First-principles data

Formula, Space group, System, Theory, Computed band-gap energy [eV]
Cs4TeO5, I4, -, DD-r2SCANH with spin-orbit coupling, 5.32
Li2CoN (lithium cobalt nitride), P-3m1, -, HSE06 hybrid DFT, 0.78
Ga4Al5Sb9 (gallium aluminum antimonide), P3m1, -, HSE06 with spin-orbit coupling, 0.90
B144O23S, P3m1, non-spin-polarized, r2SCAN meta-GGA, 2.15
MgAg7BeIn23As16Se16, P-42m, -, HSEsol, 0.64
TiMn2Co4Sb3 (titanium manganese cobalt antimonide), P3m1, -, r2SCAN meta-GGA, 0.00
Bi24O37 (bismuth oxide), P1, -, HSE06 hybrid DFT, 2.25
Ti(SO4)(OH)2, Pnma, -, HSE06 hybrid DFT, 4.62
Mg9Zn3As4Te6, P3m1, -, r2SCAN+rVV10, 1.16
CsTi20N24 (cesium titanium nitride), P-3m1, -, r2SCAN meta-GGA, 0.00
CdCN2, R-3m, -, G0W0 with spin-orbit coupling, 4.17
W5B6, P63/mmc, -, r2SCAN meta-GGA, 0.00
ScZr5ZnSb, Pmm2, -, r2SCAN+rVV10, 0.00
W3Te2Se4, Cm, -, G0W0 with spin-orbit coupling, 1.11
BeGaAlSiN4, Pc, -, r2SCAN meta-GGA, 4.82
TlInW2O8 (thallium indium tungsten oxide), P-3m1, -, r2SCAN+rVV10, 4.88
Li3NbMo2Se4, P-1, -, r2SCANh, 1.80
Li6TlLa3Te8 (lithium thallium lanthanum telluride), P-3m1, -, r2SCAN+rVV10, 1.02
La2W3O12 (lanthanum tungsten oxide), C2/c, -, DD-r2SCANH with spin-orbit coupling, 6.54
Zn2Ge3O8, P4_332, -, HSE06 hybrid DFT, 4.58
RbNa2As (rubidium sodium arsenide), Pmmn, -, r2SCAN+rVV10, 0.45
Ag2BeSiO4, Pca2_1, -, r2SCAN meta-GGA, 1.23
AlNbF8, P-1, -, G0W0 with spin-orbit coupling, 9.96
Ta3MoS8 (tantalum molybdenum sulfide), P6_3/mmc, -, r2SCAN+rVV10, 0.00